At the HSE06@PBE level, trigonal BAlN2 [P3m1, trigonal] shows a calculated Eg of 5.26 eV.